[DFT (r2SCAN)] (101̄1) Al₃C surface (R3̄m): vacuum work function = 3.85 eV